{"compound": "amorphous indium gallium zinc oxide with an atomic ratio of In:Ga:Zn = 1:2:1", "system": "O atom (neighbours Ga at 1.82 Å (which has 4 O), In at 2.06 Å (4 O), In at 2.24 Å (5 O); 3.21 Å from the defect) at an O vacancy (charge +2; the missing O was bonded to 2 Ga and 1 Zn; nearest metals Zn at 2.1 Å, Ga at 2.7 Å, Ga at 2.9 Å, Ga at 3.3 Å and Ga at 3.3 Å)", "method": "r2SCAN ΔSCF", "remark": "not checked against measurements; a learned potential made the glass; includes a lasting rearrangement of the glass; without the cell's charged background, about 0.2 eV higher per unit of positive charge", "core-level O 1s binding-energy shift (relative to its element's mean in the defect-free film) [eV]": -0.43}
{"compound": "amorphous InGaZnO4", "system": "O atom (neighbours Ga at 1.87 Å (which has 4 O), In at 2.16 Å (5 O), In at 2.21 Å (5 O), In at 2.36 Å (5 O); 2.32 Å from the defect) at interstitial H (charge -1; as H on metal; nearest metals In at 2.1 Å, In at 2.1 Å, Zn at 2.7 Å, Ga at 2.7 Å and In at 2.7 Å)", "method": "LAK ΔSCF on r2SCAN geometries", "remark": "not checked against measurements; a learned potential made the glass; usually not the lowest form at this charge; without the cell's charged background, about 0.2 eV higher per unit of positive charge", "core-level O 1s binding-energy shift (relative to its element's mean in the defect-free film) [eV]": -0.05}
{"compound": "amorphous HfO2 between TiN(001) electrodes with 5.2 more O per nm²", "system": "O atom (bonded to 1 Al at 1.77 Å and 2 Hf at 2.12 to 2.16 Å; bonded to the added Al; 2.1 Å into the amorphous HfO2 from the electrode's outer plane) at Al on Ti's site (0.9 Å outside the electrode's outer plane) in a stack", "method": "r2SCAN ΔSCF", "remark": "atoms' shifts narrowly missed their lab check; one small model of the interface; the stack has a lower, rebuilt form; includes a wider rearrangement of the stack; atoms move off their sites; the shift's zero is unsure by a few tenths of an eV", "core-level O 1s binding-energy shift (relative to the mean line 3 to 5.5 Å from the metal in the amorphous HfO2 without the defect) [eV]": 0.03}
{"compound": "α-cristobalite SiO₂(101) slab with single (Q3) silanols at a coverage of 4.9 nm⁻²", "system": "O atom (in Cl2HfO; bonded to Hf; accepting an H bond from O) of the adsorbed product of the step O-HfCl3* + O → O-HfOCl2* + Cl (earlier: HfCl4 binds at O-H and loses Cl as HCl), surface concentration Γ = 0.61 nm⁻²", "method": "HSE06 ΔSCF on r2SCAN+rVV10 geometries", "remark": "not checked against measurements; the product may have lower forms; less sure, as electrons probably drifted into a level that the hole pulls down; about the mean of a spin-split line", "core-level O 1s binding-energy shift (relative to O bonded to 2 H in gaseous H2O) [eV]": -3.16}
{"compound": "amorphous In-Ga-Zn oxide (In:Ga:Zn = 5:1:6)", "system": "O atom (of a hydroxyl; neighbours Zn at 2.03 Å (which has 4 O), In at 2.29 Å (5 O); H at 0.988 Å; 0.99 Å from the defect) at interstitial H (charge -1; as a hydroxyl; nearest metals In at 2.6 Å, Zn at 2.6 Å, In at 2.7 Å, Zn at 2.7 Å and In at 2.8 Å)", "method": "LAK ΔSCF on r2SCAN geometries", "remark": "a learned potential made the glass; the structure isn't a minimum in HSE06; it may ionize in a larger cell; metals trap two of the electrons, and in HSE06 such forms are almost never as stable as charge +1; without the cell's charged background, about 0.2 eV higher per unit of positive charge", "core-level O 1s binding-energy shift (relative to its element's mean in the defect-free film) [eV]": 0.62}
{"compound": "rutile TiO2", "space_group": "P42/mnm", "system": "vacancy of Ti, charge -4, atom: O with 2 Ti at 1.82 Å, 2.1 Å from the defect", "method": "r2SCAN ΔSCF", "remark": "such values missed their lab check", "core-level O 1s binding-energy shift (relative to the perfect crystal) [eV]": -0.20, "initial-state part of the O 1s shift (relative to the perfect crystal) [eV]": -0.08, "final-state (screening) part of the O 1s shift (relative to the perfect crystal) [eV]": -0.12}
{"compound": "amorphous In-Zn oxide (In:Zn = 1:3)", "system": "O atom (of those within 4 Å) whose 1s level changes most at an O vacancy (charge 0)", "method": "LAK ΔSCF on r2SCAN geometries", "remark": "not checked against measurements; a learned potential made the glass; most sites may ionize in a larger cell; some sites aren't minima in HSE06; some sites include a lasting rearrangement of the glass", "core-level O 1s binding-energy shift (relative to its element's mean in the defect-free film, mean over the 3 sites where it's bonded to 4 Zn) [eV]": -0.01}
{"compound": "amorphous Al₂O₃ capped with amorphous HfO₂", "system": "O atom (bonded to 1 Al at 1.83 Å and 2 Hf at 2.06 to 2.12 Å; 1.6 Å from the defect's centre; 1.3 Å into the amorphous HfO2 from the interface) at an O vacancy (charge +2; 1.7 Å into the amorphous HfO2 from the interface) in a stack", "method": "PBEsol ΔSCF on HSE06 geometries", "remark": "atoms' shifts narrowly missed their lab check; one small model of the interface; includes a wider rearrangement of the stack", "core-level O 1s binding-energy shift (relative to the mean line inside the amorphous HfO2 without the defect) [eV]": 0.87, "initial-state part of the O 1s shift (relative to the mean line inside the amorphous HfO2 without the defect) [eV]": 0.58, "final-state (screening) part of the O 1s shift (relative to the mean line inside the amorphous HfO2 without the defect) [eV]": 0.29}